| compound | symmetry | system | theory | remark | result |
|---|---|---|---|---|---|
| Al₂O₃/Si(001) interface | - | Si atom (bonded to 4 Si at 2.35 to 2.37 Å; 5.6 Å from the defect's centre; 8.6 Å into the Si from the other interface) at interstitial H (charge -1; 7.4 Å into the Si from the interface) in a stack | PBEsol ΔSCF on HSE06 geometries | atoms' shifts narrowly missed their lab check; one small model of the interface; the frozen core made Si's shifts 12% too large in test molecules | Si 2p CLS vs. the same atom with the defect absent -0.29 eV; ΔEB^initial(Si 2p) vs. the same atom without the defect -0.26 eV; Si 2p ΔBE, final-state part (with defect minus without, same atom) -0.03 eV |
| Si4O5N2 on Si(001) | - | Si atom (bonded to 1 P at 2.29 Å and 3 Si at 2.32 to 2.34 Å; bonded to the added P; 2.3 Å into the Si from the interface) at a Si dangling bond (backed by three Si, a model of the Pb1 centre) with P in place of the Si (charge 0; 0.9 Å into the Si from the interface) in a stack | PBEsol ΔSCF on HSE06 geometries | atoms' shifts narrowly missed their lab check; one small model of the interface; the frozen core made Si's shifts 12% too large in test molecules | Si 2p CLS vs. the same atom with the defect absent 0.37 eV; ΔEB^initial(Si 2p) vs. the same atom without the defect 0.40 eV; Si 2p ΔBE, final-state part (with defect minus without, same atom) -0.03 eV |
| zircon-type HfSiO₄ | - | Si antisite on the Hf site neighboring an Y-for-Hf substitution (Si_{Hf}–Y_{Hf}), charge -1, atom: Si with 5 O at 1.72 to 1.98 Å and 1 Si at 2.59 Å, part of the defect | HSE06 ΔSCF on r²SCAN geometries | such values missed their lab check; the frozen core may make Si's shifts 10 to 20% too large | binding-energy shift of the Si 2p photoemission peak from its position in the defect-free material 2.27 eV |
| pseudomorphic Si0.5Ge0.5 on Si(001) | - | Si atom (bonded to 4 Si at 2.35 to 2.63 Å; 2.1 Å from the defect's centre; 1.0 Å into the Si0.5Ge0.5 from the interface) at a Si vacancy (charge -2; 2.1 Å into the Si0.5Ge0.5 from the interface) in a stack | HSE06 ΔSCF | atoms' shifts narrowly missed their lab check; one small model of the interface; the frozen core made Si's shifts 12% too large in test molecules | Si 2p core-level shift relative to the mean binding energy inside defect-free Si₀.₅Ge₀.₅ -0.78 eV |
| bilayer of a-SiO₂ on top of a-InGaZnO₄ | - | Si atom (bonded to 3 O at 1.58 to 1.69 Å and 1 F at 1.61 Å; bonded to the added F; 0.3 Å into the amorphous SiO2 from the interface) at an O vacancy with added H and F (charge +2; 0.3 Å into the amorphous InGaZnO4 from the interface) in a stack | r²SCAN ΔSCF on HSE06 geometries | atoms' shifts narrowly missed their lab check; one small model of the interface; includes a wider rearrangement of the stack; the frozen core made Si's shifts 12% too large in test molecules | Si 2p CLS vs. the same atom with the defect absent 1.52 eV |
| HfO₂/Si(001) interface | - | Si atom (bonded to 1 F at 1.61 Å and 3 Si at 2.34 to 2.40 Å; bonded to the added F; 0.7 Å into the Si from the interface) at a Si dangling bond (backed by three Si) with added F (charge 0; 0.1 Å into the amorphous HfO2 from the interface) in a stack | HSE06 ΔSCF | atoms' shifts narrowly missed their lab check; one small model of the interface; the frozen core made Si's shifts 12% too large in test molecules | Si 2p CLS vs. the same atom with the defect absent 1.10 eV |
| SiO₂/strained-Si₀.₅Ge₀.₅(001) (in-plane lattice constant of Si) | - | Si atom (bonded to 1 O at 1.66 Å, 2 Si at 2.36 to 2.61 Å and 1 Ge at 2.40 Å; 1.4 Å from the defect's centre; 0.8 Å into the Si0.5Ge0.5 from the interface) at an O vacancy (charge 0; 0.4 Å into the Si0.5Ge0.5 from the interface) in a stack | r²SCAN ΔSCF on HSE06 geometries | atoms' shifts narrowly missed their lab check; one small model of the interface; the alloy is an ordered stand-in; the frozen core made Si's shifts 12% too large in test molecules | Si 2p core-level shift relative to the mean binding energy inside defect-free Si₀.₅Ge₀.₅ 1.15 eV |
| SiO₂/Si(110) interface | - | Si atom (bonded to 3 O at 1.58 to 1.62 Å and 1 Cl at 2.01 Å; bonded to the added Cl; 4.2 Å into the amorphous SiO2 from the interface) at a Si dangling bond (backed by three O) with added Cl (charge 0; 4.6 Å into the amorphous SiO2 from the interface) in a stack | HSE06 ΔSCF | atoms' shifts narrowly missed their lab check; one small model of the interface; the frozen core made Si's shifts 12% too large in test molecules; includes this model's interface dipole | Si 2p core-level shift relative to the mean binding energy inside defect-free Si 3.65 eV |
| model 3 of the polar SiO₂/4H-SiC interfaces | - | Si atom (bonded to 4 C at 1.85 to 1.90 Å; 3.6 Å from the defect's centre; 5.8 Å into the 4H-SiC from the interface at the Si face (0001) of 4H-SiC) at interstitial H (charge -1; 7.0 Å into the 4H-SiC from the interface at the C face (000-1) of 4H-SiC) in a stack | PBEsol ΔSCF on HSE06 geometries | atoms' shifts narrowly missed their lab check; one small model of the interface; the frozen core made Si's shifts 12% too large in test molecules | Si 2p core-level shift relative to the mean binding energy inside defect-free 4H-SiC -0.40 eV; initial-state contribution to the Si 2p core-level shift relative to the mean line position inside defect-free 4H-SiC -0.40 eV; final-state contribution to the Si 2p core-level shift relative to the mean line inside defect-free 4H-SiC 0.00 eV |
| pseudomorphic Si0.75Ge0.25 on Si(001) | - | Si atom (bonded to 3 Si at 2.34 to 2.43 Å; 2.1 Å from the defect's centre; 7.6 Å into the Si0.75Ge0.25 from the other interface) at a Si vacancy (charge -2; 7.6 Å into the Si0.75Ge0.25 from the interface) in a stack | HSE06 ΔSCF | atoms' shifts narrowly missed their lab check; one small model of the interface; the frozen core made Si's shifts 12% too large in test molecules | Si 2p core-level shift relative to the mean binding energy inside defect-free Si₀.₇₅Ge₀.₂₅ -0.91 eV |
| Si₃N₄ on polar-face Al₀.₂₅Ga₀.₇₅N | - | Si atom (bonded to 4 N at 1.66 to 1.76 Å; 3.4 Å from the defect's centre; 3.3 Å into the amorphous Si3N4 from the interface at the N face (000-1) of Al0.25Ga0.75N) at an N vacancy (charge -1; 4.0 Å into the amorphous Si3N4 from the interface at the N face (000-1) of Al0.25Ga0.75N) in a stack | PBEsol ΔSCF on HSE06 geometries | atoms' shifts narrowly missed their lab check; one small model of the interface; a bond of the stack has broken; the frozen core made Si's shifts 12% too large in test molecules | Si 2p CLS vs. the same atom with the defect absent -0.31 eV; ΔEB^initial(Si 2p) vs. the same atom without the defect -0.28 eV; Si 2p ΔBE, final-state part (with defect minus without, same atom) -0.03 eV |
| alpha-Al2O3 | R-3c | Hf on Al's site next to Si on Al's site, charge -2, atom: Si with 3 O at 1.94 Å and 1 Al at 2.37 Å, part of the defect | PBEsol ΔSCF on r²SCAN geometries | such values missed their lab check; the frozen core may make Si's shifts 10 to 20% too large | Si 2p core-level shift with respect to Si_Al in the +1 charge state -5.45 eV |